Simulation summary

- S in hcp Ru at the symmetric tilt grain boundary with boundary plane (10-11) and rotation axis [1-210], Γ = 1/0.66 atoms/nm²: PBEsol (remark: the same calculation in r2SCAN missed its lab check) solute segregation energy to the lowest-energy site from a substitutional site in bulk Ru (negative if bound) -1.11 eV